First-principles data

tetragonal (P42/nmc) Hf0.5Zr0.5O2 co-doped with 6.25 at.% Ge and 6.25 at.% Ce (cation basis), no applied stress, one SQS realization with cell contents Hf14Zr14Ge2Ce2O64 by HSE06 on r2SCAN+rVV10 geometries (remark: not checked against measurements) => computed E_g (counting any defect levels) 4.07 eV
HfSiO4 (I41/amd), F on O's site next to Si on Hf's site, charge +1 by DFT (r2SCAN) => atoms-in-molecules (AIM) charge of one silicon atom 4.2 Å from the defect's center 3.19 e